DFT results

r2SCAN+U+rVV10 predicts that Tl2PbFeBr6 (P-1) has a shortest Fe–Br bond length of 2.58 angstrom, a shortest Pb–Br bond length of 2.98 angstrom and a shortest Tl–Br bond length of 3.32 angstrom.
r2SCAN meta-GGA gives Ba4RhIr2O10 (Cmc21) a shortest Ir–O bond length of 1.95 angstrom, a shortest Rh–O bond length of 1.97 angstrom and a shortest Ba–O bond length of 2.54 angstrom.
r2SCAN meta-GGA predicts that BaSr3Al8 (R3m) has a minimum Al–Al interatomic distance of 2.91 angstrom, a shortest Sr–Al bond length of 3.42 angstrom and a shortest Ba–Al bond length of 3.45 angstrom.
r2SCAN+rVV10 gives CsTlTe2Se4 (I-42m) a shortest Tl–Se bond length of 2.72 angstrom, a shortest Te–Se bond length of 2.81 angstrom and a shortest Cs–Se bond length of 3.52 angstrom.
r2SCAN+U+rVV10 gives FeAuBrCl3 (P1) a shortest Fe–Cl bond length of 2.19 angstrom, a shortest Au–Cl bond length of 2.32 angstrom and a shortest Au–Br bond length of 2.41 angstrom.
r2SCAN meta-GGA gives Ti2VMn5B2 (P4/mbm) a shortest Mn–B bond length of 2.12 angstrom, a shortest V–Mn bond length of 2.47 angstrom and a shortest Ti–Mn bond length of 2.55 angstrom.
r2SCAN meta-GGA predicts that ScPtZnIn (F-43m) has a shortest Pt–In bond length of 2.84 angstrom, a shortest Sc–Pt bond length of 2.84 angstrom and a shortest Sc–Zn bond length of 2.84 angstrom.
r2SCAN meta-GGA predicts that Y3MgAg2 (P4/mmm) has a shortest Y–Ag bond length of 3.10 angstrom and a shortest Y–Mg bond length of 3.31 angstrom.
r2SCAN meta-GGA predicts that Rb3LiPu2O6 (C2/m) has a shortest Pu–O bond length of 2.23 angstrom, a shortest Li–O bond length of 2.38 angstrom and a shortest Rb–O bond length of 2.81 angstrom.
r2SCAN meta-GGA predicts that Pd8AsTe2 (C2/m) has a shortest Pd–As bond length of 2.53 angstrom and a shortest Pd–Te bond length of 2.64 angstrom.
r2SCAN meta-GGA gives Ti3Ta3Pt2 (R32) a shortest Ti–Ta bond length of 2.54 angstrom and a shortest Ta–Pt bond length of 2.83 angstrom.
r2SCAN+rVV10 predicts that InAlBi2 (I-42d) has a shortest Al–Bi bond length of 2.75 angstrom and a shortest In–Bi bond length of 2.90 angstrom.
r2SCAN meta-GGA gives Sc4Pt5Al (P4/mmm) a shortest Pt–Al bond length of 2.70 angstrom and a shortest Sc–Pt bond length of 2.82 angstrom.
r2SCAN+rVV10 predicts that RbAuSb (Imma) has a shortest Au–Sb bond length of 2.63 angstrom and a shortest Rb–Sb bond length of 3.67 angstrom.
r2SCAN meta-GGA gives YZn11Ga (C2/m) a minimum Zn–Zn interatomic distance of 2.52 angstrom, a shortest Zn–Ga bond length of 2.58 angstrom and a shortest Y–Zn bond length of 3.11 angstrom.
r2SCAN+rVV10 gives YTe (P6_3/mmc) a shortest Y–Te bond length of 3.10 angstrom.